DFT results

(001) Mo2Pd3 surface [I4/mmm, no. 139], 9.9 Å film | vdW-DF3-opt2 | workfunction 4.60 eV
Ca3Mg4Y2, (0001) film, about 10 Å thick (on the ordered crystal's own axes) | PBEsol+SOC | workfunction 2.65 eV
(001) Hf3Cr2N5 surface [I4/mmm, no. 139], 10.9 Å film | DFT (r2SCAN) | workfunction 2.07 eV
(11-20) NdAgSn surface [P6_3mc, no. 186], 4.7 Å film | DFT-PBEsol | workfunction 3.66 eV
(11-20) ZrAuIn surface [P6_3/mmc, no. 194], 4.8 Å film | DFT-PBEsol | workfunction 4.37 eV
(101) Fe5Al4Si surface [P4/mmm, no. 123], 8.3 Å film | DFT (r2SCAN) (remark: doubtful) | workfunction 3.99 eV
Ti2AlC [R3m], (11-20) surface, 4.5 Å film | DFT-PBEsol | workfunction 3.64 eV
(001) PtPd4Cu4 surface [I4/mmm, no. 139], 7.4 Å film | HSEsol | workfunction 5.04 eV
Sr3Ti2O6 [I4/mmm], (101) surface, 11.5 Å film | hybrid DFT (HSE06) | workfunction 1.81 eV
La2Ni2Ga [P4/mbm], (100) surface, 7.2 Å film | DFT-PBEsol | workfunction 2.62 eV
(11-20) HfAuAl surface [P-6m2, no. 187], 4.4 Å film | hybrid DFT (HSE06) | workfunction 4.53 eV
YCoAl2, (001) film, about 14 Å thick, with Ga for the outermost Al | DFT (LDA) | workfunction 4.22 eV
(010) LaRu2B2 surface [Fddd, no. 70], 9.1 Å film | vdW-DF2 | workfunction 4.29 eV
BaPdP [P-6m2], (11-20) surface, 4.2 Å film | optB88-vdW | workfunction 2.80 eV
TaRu3, (0001) film, about 9 Å thick, with Co for the outermost Ru | DFT-PBEsol | workfunction 4.62 eV
(010) Au3In2Sb surface [Cmcm, no. 63], 7.4 Å film | DFT-PBEsol | workfunction 4.24 eV